InGa2Al2PAs4 [Cm, #8] by PBEsol+D3(BJ) → theoretical energy gap 0.7 eV
BiSbSeS2, sheet by HSE → theoretical energy gap 1.4 eV